Simulation summary

CsCl-type TiCu, relaxed from the CsCl structure type by DFT (PBE) -> density of states within about 0.2 eV of the Fermi level 1.923 states/eV per atom, mean Fermi velocity 1.927 10⁵ m/s, energy relative to the P-6m2 structure -139.4 meV/atom
GeSiC in Imm2, biaxial ε∥ = +2%, (001) plane by RPBE -> density of states within about 0.2 eV of the Fermi level 0.035 states/eV per atom
Sr₂CoVO₆ in P4/mmm by PBEsol+U -> density of states within about 0.2 eV of the Fermi level 0.105 states/eV per atom, spin polarisation near the Fermi level 70.74 %, largest spin moment on one atom 2.023 μB
HfPbTe2Se2, sheet, on the lattice of HfSnTe2Se2 by DFT (PBE) (remark: doubtful) -> density of states within about 0.2 eV of the Fermi level 0.391 states/eV per atom